DFT results

Compound	Theory	Reactant Si-N distance to the leaving group [angstrom]	Total bond order to the leaving ligand (Wiberg-Mayer analysis)	Relaxed force constant of the dissociating bond [N/m]	Atoms-in-molecules (AIM) charge on the leaving ligand in the reactant [e]	Electronic dissociation energy to frozen fragments [kJ/mol]
gas-phase reaction Si(NMe2)4 → Si(NMe2)3 + NMe2	PBE0-D3(BJ)	1.720	0.81	415	-0.79	413